crystal  space group  system  method  remark  net spin moment [Bohr magnetons per atom]
cobalt nitride Co6N  P-31m  -  DFT-HSE06  -  1.75
manganese nickel oxide MnNiO2  Cmmm  under 8 GPa  MN15-L  doubtful  0.75
intermetallic Ni7Cu  Fm-3m  fixed Ni7Ag cell  DFT-HSE06  -  0.68
cobalt magnesium carbide Co3MgC  Pm-3m  fixed Co3ZnC cell  TASK  -  0.23